Crystal & Symmetry & Case & Functional & Remark & Mean atomic volume [Å^3/atom] \\
\hline
CrCo2CuN & P4/mmm & - & r2SCAN & doubtful & 11 \\
orthorhombic CuPd$_2$V & Fmmm, #69 & - & r2SCAN & - & 14 \\
tetragonal Sn$_4$V & I$\bar{4}$2m, #121 & - & PBEsol & - & 24 \\
double perovskite Ba2YSbO6 & Fm-3m & - & PBEsol & - & 15 \\
trigonal InNbTaC & P$\bar{3}$m1, #164 & - & AM05 & - & 15 \\
cubic SnCr$_3$ & Pm$\bar{3}$n, #223 & - & PBEsol & - & 13 \\
LuScSi & I4/mmm & - & r2SCAN & - & 22 \\
WSe3O12 & C2 & +1% uniaxial strain along [001] & HSE06 & - & 10 \\